* K2PtRh2O6 (C2/m): r²SCAN K-site V$_{zz}$ -3.98 ×10²¹ V/m², EFG asymmetry parameter η at the K site 0.08, magnitude of the K quadrupole coupling constant 5.80 MHz, highest zero-field quadrupole resonance frequency of the K nuclei 2.90 MHz, Rh-site V$_{zz}$ -1.69 ×10²¹ V/m², EFG asymmetry parameter η at the Rh site 0.04
* orthorhombic LaRh (Pnma, no. 62): r²SCAN small-sphere absorption in water over the 400–700 nm range 12 μm²/μm³, small-sphere absorption in water over the 700–1350 nm range 3.7 μm²/μm³
* NaEuS2 (R-3m): r²SCAN magnitude of the S quadrupole coupling constant 2.27 MHz, highest zero-field quadrupole resonance frequency of the S nuclei 1.13 MHz
* orthorhombic NpPuS$_3$ (Pnma, no. 62): r²SCAN Np 6d partial density of states at the Fermi level per eV per Np atom 0.008, Np 5f partial density of states at the Fermi level per eV per Np atom 0.15, Pu 6d partial density of states at the Fermi level per eV per Pu atom 0.008, Pu 5f partial density of states at the Fermi level per eV per Pu atom 0.076, S 3p partial density of states at the Fermi level per eV per S atom 0.017
* RaCeBr4 (C2/c): HSE calculated minimum direct energy gap 0.98 eV
* monoclinic La$_4$Ti$_5$Si$_4$O$_{22}$ (C2/m, no. 12): r²SCAN+U B$_0$ 156 GPa
* trigonal KMgNpCl$_6$ (P$\bar{3}$1c, no. 163): r²SCAN+rVV10 shifted to the HSE06 gap ordinary refractive index at 589 nm 1.68, n (E ∥ c, λ = 589 nm) 1.63
* monoclinic KNaMgO$_2$ (C2/c, no. 15): r²SCAN hole effective mass along b 4.9 m_0, hole mass 8° off the a-axis 5.9 m_0, hole effective mass at 8° from the normal to the ab plane 8.2 m_0
* triclinic C$_{13}$H$_{11}$ClN$_2$O$_7$ (P$\bar{1}$, no. 2): r²SCAN+rVV10 Cl-site V$_{zz}$ -0.115 ×10²¹ V/m², EFG asymmetry parameter η at the Cl site 0.29, magnitude of the Cl quadrupole coupling constant 0.226 MHz, highest zero-field quadrupole resonance frequency of the Cl nuclei 0.115 MHz
* tetragonal C$_{10}$H$_6$Br$_4$Cl$_2$HgN$_2$ (P$\bar{4}$b2, no. 117): r²SCAN+rVV10 band-gap shift per unit pressure -50.9 meV/GPa, calculated slope of E$_g$ versus the natural logarithm of volume 0.83 eV, calculated a$_V$ (lowest direct gap) 1.61 eV, B 16.2 GPa
* hexagonal In$_3$Ga$_3$Sn (P6$_3$/m, no. 176): r²SCAN DOS at the Fermi level 0.44 per eV per atom
* tetragonal Sr$_2$Cu$_3$ZnAl$_4$ (P$\bar{4}$m2, no. 115): r²SCAN DOS at the Fermi level 0.46 per eV per atom